| Formula | Symmetry | Case | Functional | Result |
|---|---|---|---|---|
| ScPb₂TaO₆ | Amm2, #38 | uniaxial strain ε = -1% along [001] | WC | volume 13 Å³/atom |
| Ti8Si5Ge3 | Pm | +3% uniaxial strain along [010] | DFT (PBE) | theoretical band gap 0.0 eV |